Simulation summary

* Y3LuTe2SeS [Pm]: GGA-PBEsol electronic density of states near the Fermi level (within about 0.2 eV) 0.358 states/eV per atom
* intermetallic Cr2NiSn3 [#65]: BEEF-vdW (remark: doubtful) degree of spin polarisation around E_F -26.69 %
* intermetallic HfFe3PtNi [#25], under 2.5 GPa pressure: DFT-LDA computed energy gap 0.00 eV
* barium copper sulfur fluoride (BaCuSF) [#129]: PET-OMat-S (machine-learned potential) volume 19.5 Å³/atom
* CSe2 [P42/mnm], at 1 GPa: mTASK (remark: doubtful) hole conductivity effective mass (directional harmonic mean) 0.771 m_0
* tin monosulfide (SnS) [#11]: DFT-LDA effective mass of electrons 0.23 m_0; vs experiment: SnS (Pnma): electron mass 0.45 m_e (density-of-states, approximate)
* Sr2HgGe [Pm-3m]: GGA-PBEsol K_0 35 GPa
* TiBr2Cl [#38], +0.5% equibiaxial strain in (100): PBEsol+DMFT long-time d-shell moment in the paramagnet (maximum over sites) 0.525 μ_B, max. d-shell μ_inst 1.433 μ_B, m*/m_band 1.633
* magnesium cadmium tin oxide Mg2CdSn3O6 [#8], sheared by +6.75% between the [100] and [010] axes: rev-vdW-DF2 effective mass of electrons 0.31 m_0
* YPd2Bi [Fm-3m]: WC electronic density of states near the Fermi level (within about 0.4 eV) 0.345 states/eV per atom
* ordered In0.5Ga0.5S [#156]: r²SCAN+D3(BJ) enthalpy of formation -0.75 eV atom⁻¹
* strontium magnesium selenide Sr2MgSe3 [#71]: SCAN+rVV10 enthalpy of formation -1.96 eV atom⁻¹